Calculated properties

Calculations on the aqueous cleavage of the Si-N bond of SiF3-NHCH3 (a cluster model of SiCN) by HF (3 further explicit waters, etchant at 1 mol/L, associative path) with r2SCAN-D4/SMD//B3LYP-D4 (remark: this method missed its lab check; the change with temperature is unreliable; ωB97M-V's Si-N barriers are far below those from measured etch rates) yield a per-bond log10 TST rate (rate in s⁻¹) for 1 M etchant at T = 80 °C of 2.1.

Calculations on a Si vacancy defect near the (001) Si/HfO2 interface (3.0 Å into the Si from interface 2, the lower (001) face of Si against HfO2, at a site bonded to 4 Si) with HISS (remark: one site in one model; one charge is only metastable; the same calculation in HSE06 missed its lab check) yield an energy of the -1/-2 charge transition level above the valence-band maximum of silicon of 1.68 eV.

With r²SCAN, we obtain for B substituting Si at the Σ3 (111)[1-10] symmetric tilt GB in Fm3̄m fluorite NiSi2 (substituting on the most compressed Si site, one solute atom per 0.88 nm²) (remark: not checked against measurements) a segregation energy relative to a substitutional site in bulk NiSi2 (negative = favorable segregation) of 0.04 eV.

Calculations on an O atom (bonded to 1 In and 2 Ga; 3.78 Å from the defect) at interstitial H (charge -1; as H on metal; nearest metals In at 1.9 Å, Ga at 1.9 Å, Zn at 2.0 Å, Ga at 3.1 Å and Ga at 3.3 Å) in amorphous In-Ga-Zn oxide (In:Ga:Zn = 1:3:2) with r²SCAN (remark: such values missed their lab check; a learned potential made the glass; usually not the lowest form at this charge) yield a C_Q(¹⁷O) of 5.25 MHz and a quadrupolar asymmetry of 0.17.

With r2SCAN+rVV10, we obtain for a single Co adatom on Pt(111) with both in-plane lattice constants reduced by 3% (remark: this method missed its lab check on metal adatoms; the program warned about an electronic state) a ΔE_ads from the free atom (negative = exothermic) of -4.065 eV.

With LAK on r2SCAN geometries, we obtain for an O atom (bonded to 3 In and 1 Zn; 3.75 Å from the defect) at interstitial H (charge -1; as H on metal; nearest metals In at 1.8 Å, Zn at 2.1 Å, Ga at 2.7 Å, Zn at 3.1 Å and Ga at 3.5 Å) in a-InGaZnO (In:Ga:Zn = 3:2:1) (remark: such values missed their lab check; a learned potential made the glass; usually not the lowest form at this charge) a C_Q(¹⁷O) of 2.33 MHz.

With rev-vdW-DF2, we obtain for Ru(C6H6)(chd)* → Ru(cyclo[CCHCHCHCHCH])(chd)* + H* on the Ru(10-15) surface carrying 5.9 adsorbed CO per nm² (1.69 nm² cell, chd: 1,3-cyclohexadiene) (remark: this method missed its lab check on clean surfaces' barriers; any barrier to entering the layer is left out) a TS energy vs. gas-phase reactant of -3.38 eV.

Calculations on a Br atom (bonded to Si of the surface; one of 2 alike) of reacted Br2 (split into 2 × Br (on Si)) on OH/H-terminated Si(100)-(2×1) (one of each per dimer, all OH on the same side of the dimer row) (coverage 0.85 per nm²) with r2SCAN ΔSCF on r2SCAN+rVV10 geometries (remark: its lab check passed, but had no case like this; the surface is metastable, as it has a lower form; other products may be lower) yield a Br 3d5/2 binding energy (referenced to the vacuum level of the adsorbate-free surface, calibrated to one measured line) of 73.98 eV.

Calculations on an O atom (bonded to 3 In and 1 Ga; 3.37 Å from the defect) at an O vacancy with one H 2.3 Å away (charge -1; as H on metal; the missing O was bonded to 1 In, 1 Ga and 1 Zn; the metals nearest to the vacant site are Ga at 1.6 Å, In at 1.8 Å, Zn at 2.6 Å, Zn at 2.9 Å and Ga at 3.4 Å) in a-InGaZnO (In:Ga:Zn = 2:1:1) with r²SCAN (remark: such values missed their lab check; a learned potential made the glass; metals trap two of the electrons, and in HSE06 such forms are almost never as stable as charge +1) yield a C_Q(¹⁷O) of -2.36 MHz and a quadrupolar asymmetry of 0.79.

Calculations on an O vacancy with added F near the interface of monoclinic HfO2(001) on amorphous SiO2 (0.5 Å into the monoclinic HfO2 from interface 2) with HSE (remark: one site in one model; this method missed its lab check) yield a 29Si isotropic hyperfine interaction at the main spin-bearing atom, charge state -2 of -128.8 MHz.

With r2SCAN on r2SCAN+rVV10 geometries, we obtain for the reaction Se-Se + HBr → Se-Br + H-Se of one molecule with one Se-Se bond in GeSe2 (amorphous) (mean over 3 typical bonds) (remark: the same calculation in r2SCAN+rVV10 missed its lab check on reaction energies; a learned potential made the glass; many such bonds gave no path; at some sites the attacked bond doesn't fully break; at some sites it includes a lasting rearrangement of the glass) a reaction energy ΔE referenced to the isolated molecule and the bare glass, negative if favorable of 0.58 eV.

Calculations on an In-on-P antisite (In(P)) in InP (net spin 1 μB at charge -1 and 0 μB at charge -2) with r²SCAN (remark: one charge would lose its carrier to a band; from an extrapolated curve; such barriers missed their lab check, and real ones can be far lower) yield a classical hole-capture energy barrier from the crossing of the configuration-coordinate curves, initial charge -2 of 1.07 eV.

Calculations on Pd on Ti's site in amorphous Ti35Al15N50 (mean over sites) with r²SCAN (remark: not checked against measurements; a learned potential made the glass; some hops differ from the host atom's; only 1 site gave a value; sites were chosen for an easy hop of the host's atom) yield a binding energy with an adjacent titanium vacancy, positive when binding is favorable of -0.23 eV and a Q − Q_self for the vacancy hop, with Ti as the self-diffusing atom (barrier difference less binding) of 0.15 eV.

Calculations on a bilayer of SnSSe (S-Sn-Se from the bottom) on HfSe2 with its upper layer shifted 5/12 of the cell's long diagonal from AbC CaB stacking (sites lettered from the bottom, anions in capitals, strained to a common lattice, AbC AbC is at 1/3) with r2SCAN+rVV10 (remark: not checked against measurements) yield a total energy relative to the AbC AbC-stacked bilayer of 11.89 meV per unit cell, an interlayer spacing d (between the facing atomic planes) of 3.121 Å and an electrostatic potential offset between vacuum plateaus (top minus bottom) of 248.7 mV.

With r2SCAN-D4/SMD//B3LYP-D4 with no outer waters and a literature proton hydration energy, we obtain for the aqueous half-reaction [CeF2(H2O)7]²⁺ + e⁻ ⇌ [CeF2(H2O)6]⁺ + H2O (remark: the same calculation in ωB97M-V/SMD missed its lab check; the method's mean absolute error on like measurements is 0.26 V; Ce's f orbital was held fixed, which can move it by several kJ/mol) a standard reduction potential vs. SHE of 0.77 V.

With r2SCAN ΔSCF on r2SCAN+rVV10 geometries, we obtain for a C atom (in C3H8N; bonded to 2 H, N and C) of reacted Zr(NEtMe)4 (split into C9H24N3Zr (on Mo and O) and C3H8N (on Mo)) on O(2×1)/Mo(110) with threefold-hollow adsorption at θ_O = 0.5 (coverage 0.55 per nm²) (remark: its lab check passed, but had no case like this; other products may be lower) an EB(C 1s) (EF = 0, calibrated to one experimental line) of 285.18 eV.

Calculations on the reaction CHCHCHCHCHCH* → 2 CHCHCH* on Ir(100) with harmonic transition-state theory on r2SCAN+rVV10//rev-vdW-DF2 (remark: the same calculation in rev-vdW-DF2 missed its lab check on barriers) yield a log10 of the forward rate constant in s⁻¹ at 200 °C of -0.2, a log10 of the forward rate constant in s⁻¹ at 300 °C of 2.2, a log10 of the forward rate constant in s⁻¹ at 400 °C of 4.0 and a log10 of the reverse rate constant in s⁻¹ at 300 °C, per site at unit coverages of -2.8.

Calculations on the reaction Si2H6(g) → SiH3* + SiH3* (dissociative adsorption; SiH3 goes to the Si atom and SiH3 to the C atom) at two bonded surface atoms (bare Si and bare C) on otherwise H-covered 4H-SiC(11-20) (1.07 nm² cell) with RPBE//r2SCAN+rVV10 (remark: not checked against measurements) yield an adsorption energy prior to reaction (negative values indicate binding) of 0.22 eV and a reaction energy ΔEr with respect to the isolated reactants of -1.09 eV.

Calculations on a Si dangling bond (backed by three Si, a centre of the Pb family) near the interface of structural model 3 of the Si(001)/SiO2 interface (0.9 Å into the Si from interface 1, total charge 0, reaction: Si-H + H2O → Si-OH + H2) with HSE (remark: one path at one site in one model; not checked against measurements) yield a reverse barrier of 1.76 eV.

Calculations on the band of the rock of CH3 bonded to Si (mixed with the antisymmetric Si-C stretch of CH3 bonded to Si; the 2nd highest in wavenumber of 3 such; 2 modes per cell) at the reacting site before the step O-SiMe3* + BCl3 → O-BCl2* + SiMe3Cl (earlier: SiMe3(NMe2) binds at O-H and loses NMe2 as HNMe2) on hydroxylated α-cristobalite SiO2(101) (single silanols, 4.9 OH/nm²) (1.6 nm² cell) with GGA-PBEsol (remark: not checked against measurements) yield an infrared band strength per cell for out-of-plane polarisation of 0.3 km/mol.

With rev-vdW-DF2 with HSE06 band edges, we obtain for Sn on Sb's site in orthorhombic Sb2Se3 in Pnma (on the 4c site with 5 Se neighbours at a mean 2.84 Å, with the pure elements as reservoirs) (remark: not checked against measurements) a formation energy (EF = Eg/2) of -0.18 eV and a thermodynamically stable charge state at EF = E_VBM + Eg/2 of -1 e.

Calculations on Au substituting for La (Au(La)) in A-type La2O3 (with the pure elements as reservoirs) with r2SCAN with HSE06 band edges (remark: not checked against measurements) yield a formation energy (EF = Eg/2) of 8.53 eV and a thermodynamically stable charge state at EF = E_VBM + Eg/2 of -2 e.

Calculations on CuAl2 in I4/mcm (C16 structure, in shear on (110) along [001], other stresses relaxed) with RPBE yield a shear force per unit deformed area at 21% shear strain of 5.92 GPa.

Calculations on the aqueous cleavage of the Ga-N bond of GaF2(H2O)-NHGa(OH)2(H2O) (a cluster model of GaN) by HF2⁻ (3 further explicit waters, etchant at 1 mol/L, a path on which the metal first binds the new group) with r2SCAN-D4/SMD//B3LYP-D4 (remark: this method missed its lab check; rough, as its top isn't a saddle; the metal has fewer neighbors than in many solids, so may react far more easily than its film; the metal may hold too few waters; ωB97M-V's barriers on metals are below measured ones; forms with a further bridge, which can be much lower, were left out) yield an activation free energy at 25 °C (largest rise from the reactants or any earlier minimum) of 60.4 kJ mol⁻¹ and a per-bond log10 TST rate (rate in s⁻¹) for 1 M etchant at T = 25 °C of 2.2.